Simulation summary

According to DFT-r2SCAN, the neutral point defect He_{i} in Pd9CuBi2 (No. 123) (24-atom supercell, referenced to the pure elements) has a formation energy E_f of 3.1 eV.

According to DFT-r2SCAN, a Co2V2O7(010) slab (No. 12) (slab thickness = 8.5 Å) (remark: doubtful: the cell isn't fully relaxed) has a surface formation energy of 0.6 J m⁻².

At the SCAN+rVV10 level, the neutral point defect V_{Zn} (site 3 of 4) in MgHgZn4S6 (No. 156) (36-atom supercell, referenced to the pure elements) (remark: doubtful: it includes the strain energy of another functional's geometry) shows a formation energy E_f of 4.5 eV.

According to DFT-r2SCAN, a Ti3Ag(100) slab (No. 129) (slab thickness = 5.7 Å) (remark: doubtful: the cells may differ in a second way, such as a distortion that only some of them made, so their differences needn't come from the stated change) has a density of states within about 0.2 eV of the Fermi energy of 1.050 states/eV per atom.

At the DFT-r2SCAN level, MgTi5N6 (No. 12) shows a density of states within about 0.4 eV of the Fermi energy of 0.309 states/eV per atom.

According to DFT-PBEsol, a BaV2CoO8(10-10) slab (No. 147) (slab thickness = 4.5 Å) has an ionization potential of 7.0 eV.

According to DFT-r2SCAN, a Hf4NiSn(101) slab (No. 124) (slab thickness = 6.3 Å) has a surface formation energy of 1.7 J m⁻².

At the DD-r2SCANH level, the point defect Sb_{Se} (next to 3 Mo) in WMoS2Se2 (No. 156) (1 of 8 replaced) shows a computed energy separation between the highest filled and lowest empty states of 0.000 eV.